Simulation summary

## Nb6InSb [Pm-3]
DFT-r2SCAN results
states at the Fermi level: 1.23 per eV per atom

## tetragonal BaIrZn2Al [P4/mmm]
DFT-r2SCAN results
energy of formation: -0.5 eV per atom

## orthorhombic KLi2BO3 [Pnma]
DFT-r2SCAN results
electrons per atom (filled shells, K 3p): 6.0
band centre from the valence band top (filled shells, K 3p): -12.26 eV
electrons per atom (filled shells, B 2p): 1.1
band centre from the valence band top (filled shells, B 2p): -3.69 eV
electrons per atom (filled shells, O 2p): 5.2
band centre from the valence band top (filled shells, O 2p): -2.06 eV

## orthorhombic Sr3In3Al2 [Cmcm]
DFT-r2SCAN results
remark: metallic, and in good metals electrons carry most of the heat
bulk over shear modulus: 1.40
longitudinal sound speed: 4.07 km/s
transverse sound speed: 2.46 km/s
mean sound speed: 2.72 km/s
Debye temperature: 262 K
minimum lattice thermal conductivity: 0.52 W/(m K)

## tetragonal LaCoGa3 [I4mm]
DFT-r2SCAN results
elastic constant (C11): 154 GPa
elastic constant (C12): 37.7 GPa
elastic constant (C13): 63.9 GPa
elastic constant (C33): 128 GPa
elastic constant (C44): 55.4 GPa
elastic constant (C66): 46.4 GPa

## YSc3Ag4 [P4/mmm]
DFT-r2SCAN results
states at the Fermi level: 0.68 per eV per atom

## hexagonal MgAgIn [P-6m2]
DFT-r2SCAN results
plasma frequency: 6.84 eV
rms Fermi velocity: 11.6 ×10⁵ m/s
resistivity times mean free path: 12.8 ×10⁻¹⁶ Ω m²
lowest plasma frequency: 6.45 eV
highest plasma frequency: 7.57 eV
resistivity times mean free path along best axis: 10.6 ×10⁻¹⁶ Ω m²

## monoclinic Tl3Sc2VSe6 [C2/m]
DFT-HSE06 results
calculated least direct gap: 0.53 eV

## monoclinic Mg4PdPt [C2/m]
DFT-r2SCAN results
states at the Fermi level per eV per atom of its element (Pd 4d): 0.14
states at the Fermi level per eV per atom of its element (Pt 5d): 0.21

## orthorhombic SrAg2InSn [Imm2]
DFT-r2SCAN results
field gradient Vzz (Sr): 2.53 ×10²¹ V/m²
field gradient's asymmetry (Sr): 0.67
quadrupole coupling size (Sr): 18.6 MHz
highest NQR line (Sr): 2.99 MHz
field gradient Vzz (In): -3.77 ×10²¹ V/m²
field gradient's asymmetry (In): 0.22

## orthorhombic BaGeN2 [Cmce]
r2SCAN + spin-orbit coupling results
valence spin splitting: 0.00 meV
valence spin splitting coefficient α: 0.00 eV Å
conduction spin splitting: 0.00 meV
conduction spin splitting coefficient α: 0.00 eV Å

## triclinic C22H24O4S2 [P-1]
r2SCAN+rVV10 results
elastic constant (C44): 3.2 GPa
elastic constant (C55): 6.5 GPa
elastic constant (C66): 4.1 GPa
elastic constant (C14): -2.0 GPa
elastic constant (C15): -1.5 GPa
elastic constant (C16): 1.6 GPa